Simulation summary

hexagonal Y3CuGa3Ge2 in No. 189 by r²SCAN => elastic constant (C11) 124 GPa, elastic constant (C12) 64.7 GPa, elastic constant (C13) 54.9 GPa, elastic constant (C33) 170 GPa, elastic constant (C44) 65.3 GPa
cubic MnRuRhSn in No. 216 by r²SCAN => states at the Fermi level 0.52 per eV per atom
monoclinic Sr3Pd4Si2 in No. 12 by r²SCAN => theoretical band gap 0.00 eV
cubic CuMn2Te4 in No. 227 by HSE06 => theoretical band gap 0.00 eV
tetragonal K2HgSnSe4 in No. 121 by r²SCAN+rVV10 => electron mass (in the ab plane) 0.70 m_e, electron mass (along c) 0.22 m_e
EuLu2F8 in C2/m by HSE06 => theoretical least direct gap 4.00 eV
orthorhombic ScIrGa in No. 62 by r²SCAN => resistivity times mean free path along worst axis 33.5 ×10⁻¹⁶ Ω m²
monoclinic La3Pd2Ge4 in No. 12 by r²SCAN => reflectance (450 nm) 43 %, reflectance (550 nm) 42 %, reflectance (633 nm) 44 %, reflectance (650 nm) 44 %